DFT results

We ran MACE-MPA-0 (machine-learned potential) on SrAl₂SnO₆ (P4/mmm, no. 123) and found that its Hill-averaged shear modulus G_H is 50.59 GPa, its Hill Young's modulus E_H is 137.7 GPa, its C11 is 218.4 GPa, its C12 is 156.9 GPa, its C13 is 112.4 GPa and its C33 is 290.1 GPa.

We ran DFT (PBEsol) on NiPtCd₂Al₈ (P2/m, no. 10) and found that its distance from platinum to the closest atom in its first coordination shell is 2.459 Å and its maximum first-shell Pt–neighbour separation r_max is 2.590 Å.

When Ru₂CuNi (Pmmm, no. 47) (ε_biax = +1.5% in the (001) plane) is calculated with DFT (PBEsol), the mean density of states in a window of roughly ±0.2 eV centred on E_F is 1.142 states/eV per atom, the avg. Fermi velocity v_F is 3.380 10⁵ m/s, the energy relative to the unstrained structure is 3.589 meV atom⁻¹ and the average in-plane stress (tensile positive) is 3.415 GPa.

We ran GLLB-SC on Zn₆S₅Se (P3m1, no. 156) and found that its CBM effective mass is 0.19 m_e.